Simulation summary

compound  symmetry  theory  result
Hf$_{4}$MoIn$_{3}$  P4/mmm, #123  DFT (r2SCAN)  mean atoms-in-molecules (AIM) basin volume for Hf 17.6 Å^3; mean atoms-in-molecules (AIM) basin volume for Mo 21.3 Å^3; mean atoms-in-molecules (AIM) basin volume for In 25.2 Å^3
ordered Zr$_{0.5}$Ti$_{0.5}$PtSn  Pm, #6  DFT (r2SCAN)  mean atoms-in-molecules (AIM) basin volume for Zr 14.6 Å^3; mean atoms-in-molecules (AIM) basin volume for Ti 11.3 Å^3; mean atoms-in-molecules (AIM) basin volume for Pt 26.9 Å^3; mean atoms-in-molecules (AIM) basin volume for Sn 22.3 Å^3
VIr$_{2}$Pd  Amm2, #38  DFT (r2SCAN)  mean atoms-in-molecules (AIM) basin volume for V 8.8 Å^3; mean atoms-in-molecules (AIM) basin volume for Ir 16.3 Å^3; mean atoms-in-molecules (AIM) basin volume for Pd 14.3 Å^3
Ca$_{2}$Pt$_{3}$Au$_{4}$  Fmmm, #69  DFT (r2SCAN)  mean atoms-in-molecules (AIM) basin volume for Ca 12.5 Å^3; mean atoms-in-molecules (AIM) basin volume for Pt 19.5 Å^3; mean atoms-in-molecules (AIM) basin volume for Au 21.8 Å^3